First-principles data

[optB88-vdW] SnIn₃ (I4/mmm, no. 139), (100) surface plane, 9.4 Å film (remark: doubtful: it includes the strain energy of another functional's geometry): surface energy = 0.43 J/m2
[EAM (force field)] CoW (R-3m, no. 166), (11-20) surface plane, 8.0 Å film: surface energy = 2.53 J/m2
[hybrid DFT (HSE06)] Mg₂GeSiO₆ (P2₁/c, no. 14), (010) surface plane, 5.0 Å film: ionization energy = 7.13 eV
[hybrid DFT (HSE06)] λ-MnO₂, (001) surface plane, 8.0 Å film (remark: not the ground state): surface energy = 1.15 J/m2
[hybrid DFT (HSE06)] Ti4AlN3 (P63/mmc), Cu substituting for Ti (6-fold site), 4.17% Cu: theoretical gap between filled and empty levels = 0.000 eV
[DFT (r2SCAN)] L21 AlRu₂Nb, Ag_{Al} center, 12.5% Ag: density of states within about 0.4 eV of the Fermi level = 0.360 states/eV per atom
[DFT (r2SCAN)] Zr₈Sc, slab cut parallel to the (10-10) plane, about 7 Å thick ({11-20} on the underlying hexagonal axes), with Hf for the outermost Zr: density of states within about 0.2 eV of the Fermi level = 1.719 states/eV per atom
[hybrid DFT (HSE06)] LaIrSn3, (100) film, about 10 Å thick (on the ordered crystal's own axes): density of states within about 0.2 eV of the Fermi level = 0.376 states/eV per atom
[r2SCAN+SOC] NbZr₂Hf₂N₅ (I4mm, no. 107), (110) surface plane, 6.7 Å film (remark: doubtful: it includes the strain energy of another functional's geometry): surface energy = 1.58 J/m2
[rev-vdW-DF2] gamma-H₄NBr (P4/nmm, no. 129), two-dimensional crystal, 2 layers: mean electron effective mass = 0.44 m_e
[r2SCAN+SOC] CaAuCuGe2 (I-4m2), neutral Au vacancy, 25-atom cell, from the pure elements: formation energy = 0.93 eV
[DFT (r2SCAN)] MgHg3S4 (P-43m), P substituting for S, 1 in 32: substitution energy = 2.06 eV
[mBEEF] MoTi₂C₂Si (P3m1, no. 156), Ga_{Si} center (6-fold site), 1 in 8: density of states within about 0.4 eV of the Fermi level = 0.382 states/eV per atom
[DFT (PBEsol)] Zn₈Au₃AgTi₄ (I4/mmm, no. 139): volume = 15.3 Å³/atom
[TM] SnHfSe₂Te₂ (C2/m, no. 12), (100) surface plane, 12.5 Å film (remark: doubtful: it includes the strain energy of another functional's geometry): surface energy = 0.06 J/m2
[r2SCAN+D3(BJ)] BiSbS₂I₂ (Pmn2₁, no. 31), two-dimensional crystal, 1 layer: mean distance to the nearest neighbour = 2.736 Å, height between the outermost atoms = 6.973 Å, lattice constant a = 4.116 Å, lattice constant b = 10.47 Å